| Crystal | Theory | Isotropic modulus of rigidity [GPa] | E_iso [GPa] | Isotropic Poisson's ratio | Elastic tensor component C11 [GPa] | Elastic tensor component C12 [GPa] | Elastic tensor component C13 [GPa] |
|---|---|---|---|---|---|---|---|
| reedmergnerite (NaSi3BO8) | r2SCAN meta-GGA | 51.4 | 126 | 0.228 | 231 | 13.6 | 51.3 |